## aqueous [Cu(NO3)(H2O)3] complex, tetrahedral, singlet, ligand bound by 1 O; ligand, in any protonation state: nitrate
B3LYP-D4/C-PCM with 12 explicit outer waters results
average distance from copper to the oxygen donor atoms of the ligand: 2.007 Å
average Cu–O distance to the coordinated water molecules: 2.210 Å
H-bond count with outer waters (solute as donor): 6
number of hydrogen bonds accepted from outer-sphere water molecules: 6